DFT results

TaRhIr2 (P4/mmm) was studied in r²SCAN, where its Ta-5d N(E_F) per eV per Ta atom equals 0.13, its Rh-4d N(E_F) per eV per Rh atom equals 0.33 and its Ir-5d N(E_F) per eV per Ir atom equals 0.38. Mg3Hg (P63/mmc) was studied in r²SCAN, where its Hg-5d N(E_F) per eV per Hg atom equals 0.011.